First-principles data

Compound	Space group	Functional	ΔEg at 1% in-plane tensile strain [meV]
hexagonal N₄Si₂SrZn	P6̄2c	r²SCAN	-47